Within r2SCAN, the Σ5 (210) symmetric tilt grain boundary about the [001] axis in L12 Al3Sc, with Mg substituting for Al (solute coverage of 0.89 nm⁻²) (remark: not checked against measurements) is found to have a ΔE_seg, most stable site, referenced to the like site in bulk Al3Sc (negative for binding) of -0.19 eV.